Task: estimate the r²SCAN+rVV10 result for a free-standing (111) slab of polar orthorhombic (Pca21) Hf0.5Zr0.5O2 with 3 cation layers (polar axis along c, alternating Hf and Zr planes, 4 H2O adsorbed per 45 Å² surface cell on each side) (remark: not checked against measurements).
Answer: relative change in interlayer spacing from the bulk value for cation layers 1 and 2 (layer 1 at the positive face of the polarisation) 1.1 % and relative change in interlayer spacing from the bulk value for cation layers 2 and 3 (layer 1 at the positive face of the polarisation) 0.2 %

Task: estimate the DD-PBE0 on HSE06 geometries result for a defect pair of Sn at the Si position and C at the Si position in alpha-quartz SiO2 (P3_221) (charge +1, spin 1/2, about C1 symmetry, nucleus: O with 1 Si at 1.67 Å, with the most spin).
Answer: isotropic part of the ¹⁷O hyperfine tensor -50.7 MHz, uniaxial hyperfine constant b of the oxygen-17 nucleus (A∥ = a + 2b) -137 MHz, electric quadrupole interaction constant eQV_zz/h of O-17 -16.2 MHz and atomic spin population (Voronoi partitioning) 0.953 electrons

Q: What does PBE0-D3(BJ)//ωB97X-D3(BJ) give for the gas-phase reaction Mo(N(CH3)2)4 + SiH3NHSiH3 → Mo(N(SiH3)2)(N(CH3)2)3 + HN(CH3)2 (second reactant: a molecular model of an imide bridge; surface modeled: silicon nitride) (remark: not checked against measurements)?
A: The enthalpy change of the reaction at 298 K is -8.6 kJ mol⁻¹.

Task: estimate the r²SCAN-D4/SMD//B3LYP-D4 result for the W–O bond-breaking reaction of the WO3 model cluster WO2(OH)-OWO2OH with AcOH in water (3 additional explicit waters, etchant concentration 1 mol L⁻¹, via initial coordination of the entering ligand to the metal, not the lowest route located) (remark: this method missed its lab check; the metal has fewer neighbors than in many solids, so may react far more easily than its film; the metal may hold too few waters; ωB97M-V's barriers on metals are below measured ones; forms with a further bridge, which can be much lower, were left out).
Answer: Δ‡G at 25 °C (greatest increase from the reactants or any preceding local minimum) 46.9 kJ mol⁻¹

Task: estimate the harmonic transition-state theory on r²SCAN+rVV10//rev-vdW-DF2 result for the reaction C2H6* → 2 CH3* on Mo/N-terminated β-Mo2N(001) (remark: the same calculation in rev-vdW-DF2 missed its lab check on barriers).
Answer: log10 k_fwd (s⁻¹) at 200 °C -12.3, log10 k_fwd (s⁻¹) at 300 °C -8.1, log10 k_fwd (s⁻¹) at 400 °C -5.1, log10 of the reverse reaction rate per site in s⁻¹ at unit coverages and 300 °C -9.1 and log₁₀ of the surface reaction probability per collision from the gas phase at 300 °C -19.2

Q: What does r²SCAN give for interstitial O in amorphous InGaZnO4 of low density (5.24 g/cm³) (at a site where it rests at charge 0 as a peroxide ion, with O bonded to Ga at 1.89 Å, Zn at 2.11 Å, and O bonded to Ga at 1.93 Å, Zn at 2.18 Å) (remark: a learned potential made the glass; not checked against measurements, and a related check on crystals missed; a single hole may be bound too weakly; one site in one model; a lower form of another sort isn't counted; the holes would rather be in the valence band)?
A: The effective Hubbard correlation energy U of the defect is -1.06 eV.

Q: What does DD-r²SCAN give for H at an interstitial site in corundum (Al2O3) (total magnetization (μB): 0 for q = +1, 1 for q = 0) (remark: one charge is never the lowest (negative U); one vibration describes it poorly; such values missed their lab check)?
A: The S (q = +1, from the q = 0 geometry) is 27, the ħω_eff, charge state q = +1, along the +1/0 configuration coordinate is 175 meV and the ħω_eff, charge state q = 0, along the +1/0 configuration coordinate is 74 meV.

Q: What does PBEsol give for NiSi (Pmmn) (r2SCAN structure, axes a < b < c)?
A: The average Fermi velocity is 6.85 ×10⁵ m/s.

Q: What does r²SCAN+rVV10//rev-vdW-DF2 give for the reaction Ru(Me-amd)* + O* → Ru(CH3NC(CH2)NCH3)* + OH* on Ru(10-11) (Me-amd: N,N'-dimethylacetamidinate) (remark: the same calculation in rev-vdW-DF2 missed its lab check; the barrier may be too low, as DFT didn't follow the whole path)?
A: The Ea relative to separately adsorbed reactants is 1.10 eV.

Task: estimate the ωB97M-V/SMD//B3LYP-D4 with no outer waters result for the solution-phase equilibrium C2H4NO2⁻ + [Ru(C2H4NO2)(H2O)4]²⁺ ⇌ [Ru(C2H4NO2)2(H2O)2]⁺ + 2 H2O (solvent: water) (ligand, in any protonation state: glycinate) (remark: this method missed its lab check; the method's mean absolute error on like measurements is 8.1 log units).
Answer: log10 of the association constant at 25 °C 22.7 and ΔG° of reaction at 25 °C -129.5 kJ mol⁻¹

Task: estimate the scalar-relativistic LDA result for the nitrogen–mercury neutral-atom pair in isolation (most stable electronic state found, E = 0 for the dissociated atoms) (remark: not checked against measurements).
Answer: E_int at R = 0.5 Å 878.1 eV, E_int at R = 0.6 Å 485.4 eV, E_int at R = 0.7 Å 276.0 eV, E_int at R = 0.8 Å 162.2 eV, E_int at R = 0.9 Å 97.81 eV and E_int at R = 1 Å 59.67 eV

Task: estimate the CCSD(T)//ωB97X-D3(BJ) result for the gas-phase dissociative electron attachment e⁻ + OtBu → tBu + O⁻ (parent molecule: tert-butoxyl radical) (remark: not checked against measurements).
Answer: 0 K thermochemical threshold energy 2.51 eV